Calculated properties

DFT-PBEsol gives Ti5VTa4 in P4/mmm a c33 of 173.9 GPa, a c44 of 31.35 GPa, a Poisson's ratio (Hill) of 0.426, a longitudinal sound velocity vl (polycrystalline) of 4.279 km/s, a transverse elastic wave velocity in the polycrystal of 1.533 km/s and a Debye temperature from elastic constants of 203.9 K. DFT-r2SCAN predicts that Y2FePt3Si4 in P-4m2 has a c33 of 252.1 GPa, a c44 of 79.96 GPa, a Poisson's ratio (Hill) of 0.311, a longitudinal sound velocity vl (polycrystalline) of 5.333 km/s, a transverse elastic wave velocity in the polycrystal of 2.794 km/s and a Debye temperature from elastic constants of 365.3 K. DFT-r2SCAN gives Ba3CaS4 in P4/mmm (on the lattice of Ba3CaSe4) a c33 of 55.72 GPa, a c44 of 21.47 GPa, a Poisson's ratio (Hill) of 0.189, a longitudinal sound velocity vl (polycrystalline) of 4.036 km/s, a transverse elastic wave velocity in the polycrystal of 2.500 km/s and a Debye temperature from elastic constants of 252.4 K. DFT-r2SCAN predicts that Nb8Ag in I4/mmm has a c33 of 246.1 GPa, a c44 of 41.89 GPa, a Poisson's ratio (Hill) of 0.397, a longitudinal sound velocity vl (polycrystalline) of 5.023 km/s, a transverse elastic wave velocity in the polycrystal of 2.076 km/s and a Debye temperature from elastic constants of 267.0 K. DFT-HSE06 predicts that CoSrSb in P63/mmc (remark: doubtful: the run may have ended in a false, metastable or unconverged electronic or spin state) has a c33 of 79.06 GPa and a c44 of 27.31 GPa. DFT-r2SCAN predicts that Bi4TiZr3 in P3m1 has a c33 of 122.0 GPa, a c44 of 79.29 GPa, a Poisson's ratio (Hill) of 0.302, a longitudinal sound velocity vl (polycrystalline) of 3.864 km/s, a transverse elastic wave velocity in the polycrystal of 2.058 km/s and a Debye temperature from elastic constants of 231.1 K. DFT-PBEsol predicts that ZrLuSbO6 in P312 has a c33 of 171.4 GPa, a c44 of 86.95 GPa, a Poisson's ratio (Hill) of 0.294, a longitudinal sound velocity vl (polycrystalline) of 6.084 km/s, a transverse elastic wave velocity in the polycrystal of 3.287 km/s and a Debye temperature from elastic constants of 465.4 K. DFT-PBEsol gives TiNb2Pb3O9 in P-3m1 a c33 of 236.8 GPa, a c44 of 82.65 GPa, a Poisson's ratio (Hill) of 0.363, a longitudinal sound velocity vl (polycrystalline) of 5.525 km/s, a transverse elastic wave velocity in the polycrystal of 2.559 km/s and a Debye temperature from elastic constants of 366.8 K.